Simulation summary

Be2GeO4(110) surface (I-42d, tetragonal) | r2SCAN | IP: 8.84 eV
Mn2VO5 (C2/c), (100) surface | r2SCAN | IP: 5.49 eV